Computed values

| compound | case | functional | net magnetization [μB per atom] |
|---|---|---|---|
| MnRh | film with its surfaces parallel to the (110) planes, about 8 Å thick, with Ti for the outermost Mn | PBEsol | 0.98 |